When the reaction AlCl* + 2 F* → Al vacancy + AlF2Cl(g) at a top Al atom (originally bonded to 5 F) on α-AlF3(11-20) (1.39 nm² supercell) is calculated with rev-vdW-DF2//r²SCAN+rVV10 (remark: not checked against measurements), the energy to desorb the etch product is 3.48 eV.